Crystal & Symmetry & Theory & Palladium 4d occupation number per atom & Occupied Pd 4d band centre relative to E_F [eV] & Gold 5d occupation number per atom & Occupied Au 5d band centre relative to E_F [eV] & Antimony 5s occupation number per atom & Occupied Sb 5s band centre relative to E_F [eV] \\
\hline
Pd5AuSb & P4/mmm, #123 & r2SCAN & 9.4 & -2.57 & 9.7 & -3.96 & 1.5 & -10.33 \\